BaZnIn [P63/mmc, hexagonal] by GGA-PBEsol -> volume 29.2 Å³/atom
FeCo9Pt2 [P3m1] by HSE (remark: doubtful: the cell isn't fully relaxed) -> volume 12.9 Å³/atom
La2AgAuIn4 [Amm2, orthorhombic] by PET-OMat-S (machine-learned potential) -> volume 25.4 Å³/atom
Pt2Si3 [P63/mmc, hexagonal], +1% uniaxial strain along [11-20] by LAK -> volume 16.1 Å³/atom
AuInSe2 [R-3m, rhombohedral] by LDA -> volume 26.4 Å³/atom
Ca2ZnO3 [P-3m1, trigonal] by sX-LDA -> volume 11.7 Å³/atom
Mg5HgS4Se2 [P3m1] by GGA-PBEsol -> volume 24.2 Å³/atom
Sn5Ge2Pb3 [R3m] by MACE-MPA-0 (machine-learned potential) -> volume 35.2 Å³/atom